According to DFT-r2SCAN, rhombohedral Pb5Sn2S5Se2 (R3m, no. 160) has a frequency of the lowest Γ-point optical mode (negative values denote imaginary frequencies) of -32.70 1/cm.
According to DFT-PBEsol, cubic InTe (Fm-3m, no. 225) has a density of states within about 0.2 eV of the Fermi energy of 0.469 states/eV per atom and an average electron speed at the Fermi level of 9.913 10⁵ m/s.
At the DFT-PBEsol level, InGa4As2Sb3 (Imm2) (-1% biaxial strain in the (001) plane) (remark: without LO-TO splitting) shows a top zone-centre optical mode of 249 1/cm.
According to PET-OMAD-S (machine-learned potential), BaP (C2/m) has an average volume per atom of 29.7 Å^3/atom.
According to DFT-PBEsol, BaCaZn (P4/mmm) has a formation energy of -0.11 eV per atom.
According to rev-vdW-DF2, monoclinic BaSrLaNbO6 (Cm, no. 8) has an average volume per atom of 15.6 Å^3/atom.
At the DFT-PBEsol level, hexagonal YN (P63/mmc, no. 194) ([1-100], [11-20] shear strain component = +1.5%) shows a frequency of the lowest Γ-point optical mode (negative values denote imaginary frequencies) of 122.0 1/cm.
According to DFT-HSE06, RhCuAl2 (Pmmm) (on the lattice of AgCuAl2) has a density of states within about 0.2 eV of the Fermi energy of 0.263 states/eV per atom and an average electron speed at the Fermi level of 9.951 10⁵ m/s.
According to AM05, MnLi5 (Cmmm) (on the lattice of MnPt5) has a magnetic moment of 0.63 μ_B/atom.
According to DFT-PBEsol, cubic AlTaO4 (F-43m, no. 216) has a theoretical VBM–CBM gap of 5.04 eV.
According to OFR2, cubic PtInSn (F-43m, no. 216) has a theoretical VBM–CBM gap of 0.00 eV.
At the r2SCAN-L level, ZrPtZnIn (F-43m) shows an average volume per atom of 18.1 Å^3/atom.